{"compound": "Ce2FeGe4", "space_group": "Amm2", "system": "+2% uniaxial strain along [100]", "method": "PBEsol", "N(E) within ~0.2 eV of EF [states/eV per atom]": 1.548, "near-EF spin polarization [%]": -22.00, "maximum spin magnetic moment on a single atom [μ_B]": 0.946, "ΔE vs. the undeformed cell [meV/atom]": 3.925, "uniaxial stress (tension positive) [GPa]": 3.169}
{"compound": "cobalt pernitride", "space_group": "P21/c", "system": "on the lattice of IrN2", "method": "BLYP", "total magnetic moment per atom [μB/atom]": 0.24}
{"compound": "HfPdAgAl", "space_group": "F-43m", "method": "r2SCAN", "volume [Å³ per atom]": 16.9}
{"compound": "CoNiCu2", "space_group": "P-6m2", "method": "LDA", "remark": "doubtful: it includes the strain energy of another functional's geometry", "formation energy per atom [eV atom⁻¹]": 0.11}
{"compound": "SrZrSb", "space_group": "I4/mmm", "system": "+2.4% biaxial strain in the (001) plane", "method": "LDA", "volume [Å³ per atom]": 28.4}
{"compound": "COSe", "space_group": "R3m", "system": "at 2 GPa", "method": "rev-vdW-DF2", "electron effective mass [mₑ]": 1.63}
{"compound": "Mg2HfIn", "space_group": "P4/mmm", "method": "HSEsol", "volume [Å³ per atom]": 20.6}
{"compound": "Co4AsP3O4", "space_group": "Cm", "method": "PET-MAD-S 1.6 (machine-learned potential)", "B0 [GPa]": 159}
{"compound": "Sn3SeTe2", "space_group": "P-3m1", "system": "-1% uniaxial strain along [0001]", "method": "r2SCAN", "unit-cell parameter a [angstrom]": 4.441, "unit cell dimension c [angstrom]": 10.69, "ρ_calc [g/cm^3]": 6.277, "mean nearest-neighbour distance [angstrom]": 3.101, "shortest Se–X distance (X in the first shell) [angstrom]": 3.035, "distance from Se to its farthest first-shell neighbor [angstrom]": 3.035}
{"compound": "Mo2Al3", "space_group": "I4/mmm", "system": "at 6 GPa", "method": "HSE06", "calculated E_gap [eV]": 0.00}
{"compound": "Ba3CoV2O9", "space_group": "P-3m1", "method": "PBEsol", "N(E) within ~0.4 eV of EF [states/eV per atom]": 0.209, "near-EF spin polarization [%]": -90.69, "maximum spin magnetic moment on a single atom [μ_B]": 2.561}
{"compound": "Y2FeC2", "space_group": "C2/m", "system": "-3% biaxial strain in the (001) plane", "method": "PET-OMat-S (machine-learned potential)", "volume [Å³ per atom]": 14.9}